{"formula": "CaLaSi4", "sg": "I-4m2, tetragonal", "xc": "DFT (r2SCAN)", "Drude plasma frequency [eV]": 4.13, "square root of the mean-square Fermi velocity [×10⁵ m/s]": 6.75, "figure of merit ρ0λ [×10⁻¹⁶ Ω m²]": 21.6, "minimum plasma energy ħω_p [eV]": 2.50, "maximum Drude plasma frequency [eV]": 4.74, "resistivity × MFP along the best axis [×10⁻¹⁶ Ω m²]": 17.9}
{"formula": "MgZr3C", "sg": "Cmcm, orthorhombic", "xc": "DFT (r2SCAN)", "Drude plasma frequency [eV]": 2.86, "square root of the mean-square Fermi velocity [×10⁵ m/s]": 2.83, "figure of merit ρ0λ [×10⁻¹⁶ Ω m²]": 18.1, "minimum plasma energy ħω_p [eV]": 1.93, "maximum Drude plasma frequency [eV]": 3.97, "resistivity × MFP along the best axis [×10⁻¹⁶ Ω m²]": 10.4}
{"formula": "NbCoNi", "sg": "Cmcm, orthorhombic", "xc": "DFT (r2SCAN)", "Drude plasma frequency [eV]": 2.17, "square root of the mean-square Fermi velocity [×10⁵ m/s]": 2.22, "figure of merit ρ0λ [×10⁻¹⁶ Ω m²]": 26.2, "minimum plasma energy ħω_p [eV]": 2.14, "maximum Drude plasma frequency [eV]": 2.19, "resistivity × MFP along the best axis [×10⁻¹⁶ Ω m²]": 23.4}
{"formula": "Sr3LaPd8", "sg": "R3m, rhombohedral", "xc": "DFT (r2SCAN)", "Drude plasma frequency [eV]": 3.02, "square root of the mean-square Fermi velocity [×10⁵ m/s]": 3.18, "figure of merit ρ0λ [×10⁻¹⁶ Ω m²]": 19.7, "minimum plasma energy ħω_p [eV]": 2.92, "maximum Drude plasma frequency [eV]": 3.07, "resistivity × MFP along the best axis [×10⁻¹⁶ Ω m²]": 19.5}
{"formula": "Ti2VIr", "sg": "Ama2, orthorhombic", "xc": "DFT (r2SCAN)", "Drude plasma frequency [eV]": 2.49, "square root of the mean-square Fermi velocity [×10⁵ m/s]": 1.98, "figure of merit ρ0λ [×10⁻¹⁶ Ω m²]": 17.9, "minimum plasma energy ħω_p [eV]": 2.26, "maximum Drude plasma frequency [eV]": 2.79, "resistivity × MFP along the best axis [×10⁻¹⁶ Ω m²]": 15.1}
{"formula": "Ba2Pt2In", "sg": "Immm", "xc": "DFT (r2SCAN)", "Drude plasma frequency [eV]": 3.54, "square root of the mean-square Fermi velocity [×10⁵ m/s]": 4.78, "figure of merit ρ0λ [×10⁻¹⁶ Ω m²]": 21.2, "minimum plasma energy ħω_p [eV]": 2.01, "maximum Drude plasma frequency [eV]": 4.49, "resistivity × MFP along the best axis [×10⁻¹⁶ Ω m²]": 14.5}
{"formula": "Ba6Pd2TlBr3", "sg": "C2/m, monoclinic", "xc": "r2SCAN+rVV10", "Drude plasma frequency [eV]": 1.39, "square root of the mean-square Fermi velocity [×10⁵ m/s]": 2.43, "figure of merit ρ0λ [×10⁻¹⁶ Ω m²]": 71.0, "minimum plasma energy ħω_p [eV]": 0.72, "maximum Drude plasma frequency [eV]": 1.86, "resistivity × MFP along the best axis [×10⁻¹⁶ Ω m²]": 43.1}
{"formula": "CaCoRuB2", "sg": "I-4m2, tetragonal", "xc": "DFT (r2SCAN)", "Drude plasma frequency [eV]": 4.05, "square root of the mean-square Fermi velocity [×10⁵ m/s]": 4.11, "figure of merit ρ0λ [×10⁻¹⁶ Ω m²]": 12.6, "minimum plasma energy ħω_p [eV]": 2.73, "maximum Drude plasma frequency [eV]": 4.57, "resistivity × MFP along the best axis [×10⁻¹⁶ Ω m²]": 9.81}
{"formula": "Ti6NbIr5", "sg": "Immm, orthorhombic", "xc": "DFT (r2SCAN)", "Drude plasma frequency [eV]": 4.00, "square root of the mean-square Fermi velocity [×10⁵ m/s]": 4.56, "figure of merit ρ0λ [×10⁻¹⁶ Ω m²]": 14.3, "minimum plasma energy ħω_p [eV]": 3.19, "maximum Drude plasma frequency [eV]": 5.26, "resistivity × MFP along the best axis [×10⁻¹⁶ Ω m²]": 8.29}
{"formula": "La2TiPd3Ge4", "sg": "P-4m2, tetragonal", "xc": "DFT (r2SCAN)", "Drude plasma frequency [eV]": 3.22, "square root of the mean-square Fermi velocity [×10⁵ m/s]": 4.03, "figure of merit ρ0λ [×10⁻¹⁶ Ω m²]": 22.8, "minimum plasma energy ħω_p [eV]": 0.89, "maximum Drude plasma frequency [eV]": 3.89, "resistivity × MFP along the best axis [×10⁻¹⁶ Ω m²]": 15.9}
{"formula": "Ca2Y3Pt4", "sg": "P2_1/c, monoclinic", "xc": "DFT (r2SCAN)", "Drude plasma frequency [eV]": 2.40, "square root of the mean-square Fermi velocity [×10⁵ m/s]": 3.12, "figure of merit ρ0λ [×10⁻¹⁶ Ω m²]": 29.0, "minimum plasma energy ħω_p [eV]": 2.04, "maximum Drude plasma frequency [eV]": 2.57, "resistivity × MFP along the best axis [×10⁻¹⁶ Ω m²]": 24.8}
{"formula": "K2Sc2Bi2Se", "sg": "I4/mmm, tetragonal", "xc": "r2SCAN+rVV10", "Drude plasma frequency [eV]": 1.57, "square root of the mean-square Fermi velocity [×10⁵ m/s]": 4.18, "figure of merit ρ0λ [×10⁻¹⁶ Ω m²]": 86.7, "minimum plasma energy ħω_p [eV]": 1.38, "maximum Drude plasma frequency [eV]": 1.65, "resistivity × MFP along the best axis [×10⁻¹⁶ Ω m²]": 80.7}